Computed values

Within PBE, Rb2SnO2 (space group P212121, orthorhombic) (-0.5% biaxial strain in the (001) plane) is found to have a strain-induced change in total energy of 0.198 meV atom⁻¹ and a mean in-plane stress σ∥ (positive = tensile) of -0.225 GPa.
An atomically thin sheet of HfSe2 (+0.5% biaxial strain in its plane) was studied in PBEsol, where its strain-induced change in total energy equals 0.646 meV atom⁻¹ and its mean in-plane 2D stress (positive = tensile) equals 0.542 N/m.
Within PBE+D3, Bi2TeI (space group R-3m, rhombohedral) (-1.2% biaxial strain in the (0001) plane) is found to have a strain-induced change in total energy of 1.644 meV atom⁻¹ and a mean in-plane stress σ∥ (positive = tensile) of -0.590 GPa.
Ti2W3 (space group Fmmm) (-1.5% biaxial strain in the (010) plane) was studied in PET-MAD-S 1.6 (machine-learned potential), where its strain-induced change in total energy equals 6.548 meV atom⁻¹ and its mean in-plane stress σ∥ (positive = tensile) equals -4.513 GPa.
Within PET-OMat-S (machine-learned potential), Si3C2Ge (space group Imm2, orthorhombic) (-3% biaxial strain in the (001) plane) is found to have a strain-induced change in total energy of 20.14 meV atom⁻¹ and a mean in-plane stress σ∥ (positive = tensile) of -8.227 GPa.
GeSi5 (space group Imm2, orthorhombic) (+3% uniaxial strain along [001]) was studied in revPBE, where its strain-induced change in total energy equals 6.921 meV atom⁻¹ and its σ (uniaxial, tension positive) equals 3.573 GPa.
Na2AgI3 (space group P-3m1, trigonal) (-0.8% biaxial strain in the (0001) plane) was studied in SevenNet-0 (machine-learned potential), where its strain-induced change in total energy equals 0.292 meV atom⁻¹ and its mean in-plane stress σ∥ (positive = tensile) equals -0.192 GPa.
Within LDA, CdHg2Zn3O6 (space group Cm, monoclinic) (-3% biaxial strain in the (100) plane) is found to have a strain-induced change in total energy of 8.512 meV atom⁻¹ and a mean in-plane stress σ∥ (positive = tensile) of -3.282 GPa.
cubic perovskite SrCoO3 (-0.5% biaxial strain in the (001) plane) was studied in PET-OMat-S (machine-learned potential), where its strain-induced change in total energy equals 0.261 meV atom⁻¹ and its mean in-plane stress σ∥ (positive = tensile) equals -0.661 GPa.
CdZnSe2 (space group P3m1) (+3% shear strain between [1-100] and [0001]) was studied in Stillinger-Weber (force field), where its strain-induced change in total energy equals 1.714 meV atom⁻¹ and its τ_shear equals 0.724 GPa.
Within PET-OMAD-S (machine-learned potential), rock-salt TaC (space group Fm-3m) (-2.4% biaxial strain in the (001) plane) is found to have a strain-induced change in total energy of 31.63 meV atom⁻¹ and a mean in-plane stress σ∥ (positive = tensile) of -20.43 GPa.
An atomically thin sheet of PtSe2 (+2% uniaxial strain in its plane, at right angles to a shortest lattice vector) was studied in LDA, where its strain-induced change in total energy equals 3.253 meV atom⁻¹ and its uniaxial membrane stress (negative in compression) equals 1.331 N/m.
An atomically thin sheet of MoTe2 (+2.4% biaxial strain in its plane) was studied in PET-OMat-S (machine-learned potential), where its strain-induced change in total energy equals 13.04 meV atom⁻¹ and its mean in-plane 2D stress (positive = tensile) equals 2.271 N/m.
Within PBEsol, ZnSe (-1.5% biaxial strain in the (110) plane) is found to have a strain-induced change in total energy of 4.109 meV atom⁻¹ and a mean in-plane stress σ∥ (positive = tensile) of -1.846 GPa.
SrLiSn (space group P63/mmc, hexagonal) (+1.5% biaxial strain in the (0001) plane) was studied in MACE-MPA-0 (machine-learned potential), where its strain-induced change in total energy equals 2.967 meV atom⁻¹ and its mean in-plane stress σ∥ (positive = tensile) equals 1.072 GPa.
Within PBEsol, GaAlO3 (space group Cm, monoclinic) (-4.5% biaxial strain in the (001) plane) is found to have a strain-induced change in total energy of 40.09 meV atom⁻¹ and a mean in-plane stress σ∥ (positive = tensile) of -12.02 GPa.